Task: estimate the rVV10 result for Nb2VReS8 (Imm2).
Answer: minimum optical phonon frequency ω$_{min}$ at the Γ point (imaginary modes negative) 23.96 cm⁻¹

Q: What does r2SCAN give for B2 NiTi (at 4 GPa) (remark: doubtful: two programs disagree under PBEsol)?
A: The optical constant n at 589 nm is 2.897.

Q: What does HISS give for MgAg$_2$Zn (P4/mmm, #123)?
A: The calculated energy band gap is 0.00 eV.

Task: estimate the PBEsol result for RuCuAl3 (I4mm) (+4.5% shear strain between [110] and [001]).
Answer: power reflection coefficient at 589 nm 49.17 %, optical constant n at 589 nm 3.210, extinction coefficient k at 589 nm 2.745, optical constant n at 193 nm 1.410 and extinction coefficient k at 193 nm 2.542

Q: What does r2SCAN give for TaV$_2$C$_2$ (R$\bar{3}$m, #166) (+0.8% biaxial strain in the (11-20) plane)?
A: The density of states within about 0.2 eV of the Fermi energy is 0.512 states/eV per atom, the strain energy per atom is 2.356 meV/atom and the average in-plane stress (tensile positive) is 4.269 GPa.

Q: What does HSE06 give for Ca$_4$Au$_4$Si$_3$Ge (R3, #146)?
A: The calculated energy band gap is 0.00 eV.

Task: estimate the mBEEF result for V$_4$Cd$_5$O$_{12}$ (C2/c, #15).
Answer: net magnetization 0.29 μ_B/atom

Q: What does r2SCANh give for C4H20Cl6Ir2O6 (P-1) (+0.8% biaxial strain in the (001) plane)?
A: The calculated energy band gap is 3.40 eV.